## polar orthorhombic (Pca21) ZrO2 with Ba on 6.25% of the cation sites and compensating vacancies on 3.12% of the O sites, (001) film at +2% biaxial strain, one quasi-random Zr30Ba2O62 cell, single domain, axis 1 the long one and 3 along the polarization as counted from fluorite
PBEsol results
remark: not checked against measurements
elastic constant C44: 65 GPa
elastic constant C55: 48 GPa
elastic constant C66: 54 GPa

## cation-codoped polar orthorhombic ZrO2 containing La (6.25% of cation sites) and Ta (6.25% of cation sites), (001) film at -2% biaxial strain, one quasi-random Zr28La2Ta2O64 cell, single domain, axis 1 the long one and 3 along the polarization as counted from fluorite
r²SCAN results
remark: not checked against measurements
elastic constant C44: 84 GPa
elastic constant C55: 87 GPa
elastic constant C66: 131 GPa

## polar orthorhombic (Pca21) HfO2 with Sc on 12.5% of the cation sites and Ta on 12.5% of the cation sites, stress-free, one quasi-random Hf24Sc4Ta4O64 cell, single domain, axis 1 the long one and 3 along the polarization as counted from fluorite
HSE06 results
remark: not checked against measurements
elastic constant C44: 96 GPa
elastic constant C55: 85 GPa
elastic constant C66: 130 GPa

## polar orthorhombic (Pca21) ZrO2 with Lu on 6.25% of the cation sites and compensating vacancies on 1.56% of the O sites, (111) film at -2% biaxial strain, one quasi-random Zr30Lu2O63 cell, single domain, axis 1 the long one and 3 along the polarization as counted from fluorite
r²SCAN results
remark: not checked against measurements
elastic constant C44: 82 GPa
elastic constant C55: 81 GPa
elastic constant C66: 116 GPa

## polar orthorhombic (Pca21) HfO2 with Al on 12.5% of the cation sites and compensating vacancies on 3.12% of the O sites, (111) film at -2% biaxial strain, one quasi-random Hf28Al4O62 cell, single domain, axis 1 the long one and 3 along the polarization as counted from fluorite
PBEsol results
remark: not checked against measurements; a more distorted form of the stress-free polar phase is lower
elastic constant C44: 73 GPa
elastic constant C55: 44 GPa
elastic constant C66: 99 GPa

## cation-codoped polar orthorhombic Hf0.5Zr0.5O2 containing Lu (3.12% of cation sites) and Ta (3.12% of cation sites), stress-free, one quasi-random Hf15Zr15LuTaO64 cell, single domain, axis 1 the long one and 3 along the polarization as counted from fluorite
PBEsol results
remark: not checked against measurements
elastic constant C44: 86 GPa
elastic constant C55: 87 GPa
elastic constant C66: 126 GPa

## polar orthorhombic (Pca21) ZrO2 with Y on 3.12% of the cation sites and F on 1.56% of the anion sites, stress-free, one quasi-random Zr31YO63F cell, single domain, axis 1 the long one and 3 along the polarization as counted from fluorite
PBEsol results
remark: not checked against measurements
elastic constant C44: 81 GPa
elastic constant C55: 82 GPa
elastic constant C66: 117 GPa

## polar o-ZrO2 with 12.5% of the cations replaced by Ti, (111) film at 0% biaxial strain, one quasi-random Zr28Ti4O64 cell, single domain, axis 1 the long one and 3 along the polarization as counted from fluorite
PBEsol results
remark: not checked against measurements
elastic constant C44: 75 GPa
elastic constant C55: 68 GPa
elastic constant C66: 111 GPa